Calculated properties

## antimony telluride (Sb2Te3), two-dimensional structure, uniaxial strain εxx = +1.6%, x ∥ shortest lattice vector
GGA-PBE results
ionisation energy: 5.04 eV